{"compound": "ScSrLiBr₆", "space_group": "P-31c, #163", "method": "r2SCAN+rVV10", "electrons per atom (filled shells, Sc 3d)": 1.5, "electrons per atom (filled shells, Br 4p)": 5.6, "band centre from the valence band top (filled shells, Br 4p) [eV]": -1.32}